We ran SCAN on a neutral Hf vacancy (site 1 of 2) in Hf2NbSiC4 in Pmc21 (32-atom cell, from the pure elements) (remark: doubtful: it includes the strain energy of another functional's geometry) and found that its ΔE$_{f}$ is 5.2 eV. When Cl substituting for I (site 1 of 2) in Ba4PbSeI2 in P2/m (1 in 8) is calculated with r2SCAN meta-GGA, the energy of substitution is -0.5 eV. We ran r2SCAN meta-GGA on a neutral Ti monovacancy (site 1 of 2) in Ti$_{4}$CuGaN$_{2}$ in P$\bar{6}$m2, no. 187 (32-atom supercell) and found that its average DOS within approximately ±0.4 eV of the Fermi level is 0.532 states/eV per atom. We ran PET-OMat-S+D3(BJ) (machine-learned potential) on BeZnS2 in I-42d and found that its bulk elastic modulus is 87 GPa.